Simulation summary

Mg on Ga's site in zinc-blende GaAs in F-43m (charge -1) was studied in r²SCAN, where its nearest-neighbor Mg–As distance (4 As atoms) equals 2.54 Å and its force constant k of the Mg–As stretch (4 nearest As atoms) equals 5.2 eV/Å².